U3As4 [I-43d, No. 220], point defect Y_U, 1/12 substitution | HSE06 hybrid DFT (remark: doubtful: it includes the strain energy of another functional's geometry) | substitution energy E_sub -1.82 eV
AuCuO2 [I4122, No. 98], point defect Ge_Au, 1/8 substitution | r2SCAN meta-GGA (remark: doubtful: two programs disagree under PBEsol) | substitution energy E_sub -3.72 eV
RhPt3Zn4 [P4/mmm], Mg substituting for Zn, 1 in 16 | r2SCAN meta-GGA | substitution energy E_sub -0.51 eV
PtSi2 [Fm-3m, No. 225], point defect Al_Pt, 1/16 substitution | OFR2 (remark: doubtful: it includes the strain energy of another functional's geometry) | substitution energy E_sub 2.89 eV
Cu2Ag [Cm, No. 8], point defect Zn_Cu (site 3 of 6), 1/24 substitution | vdW-DF2 (remark: doubtful: it includes the strain energy of another functional's geometry) | substitution energy E_sub -0.20 eV
TiTaCo3Cu [R3m], Zr substituting for Ti, 1 in 4 | PET-OMAD-S (machine-learned potential) | substitution energy E_sub 0.04 eV
Co2UGe2 [I4/mmm, No. 139], point defect Cu_Co, 1/10 substitution | DFT-LDA (remark: doubtful: it includes the strain energy of another functional's geometry) | substitution energy E_sub 0.64 eV
BaH5O3Br [P4/nmm, No. 129], point defect S_Br, 1/4 substitution | HSE06+D3(BJ) (remark: doubtful: it includes the strain energy of another functional's geometry) | substitution energy E_sub 2.95 eV
Ge5Te6 [C2/m, No. 12], point defect Sb_Ge (site 1 of 3), 1/15 substitution | BEEF-vdW (remark: doubtful: it includes the strain energy of another functional's geometry) | substitution energy E_sub -0.33 eV
Bi4La3Ca [Pm-3m, No. 221], point defect Sr_La, 1/12 substitution | DFT (PBEsol) | substitution energy E_sub 1.00 eV
Sn4AuPd [P4/mmm, No. 123], point defect In_Sn, 1/16 substitution | DFT (PBEsol) | substitution energy E_sub -0.15 eV
Al3In3P5As [P1, No. 1], point defect Si_In (site 2 of 3), 1/6 substitution | DFT (PBEsol) | substitution energy E_sub 0.90 eV
Hf3Zr2S8Te2 [P-3m1], P substituting for S (site 1 of 4), 1 in 32 | PET-OMat-S (machine-learned potential) (remark: doubtful: it includes the strain energy of another functional's geometry) | substitution energy E_sub 1.66 eV
AgInTe2 [I-42d], Zn substituting for In, 1 in 8 | SCAN+rVV10 (remark: doubtful: it includes the strain energy of another functional's geometry) | substitution energy E_sub 0.36 eV
Sn5Ge7Si4 [P3m1], Pb substituting for Sn (next to 3 Si and 1 Sn), 1 in 15 | HSE06 hybrid DFT | substitution energy E_sub 0.61 eV
Pt, point defect Fe_Pt, 1/27 substitution | r2SCAN meta-GGA (remark: doubtful) | substitution energy E_sub -1.38 eV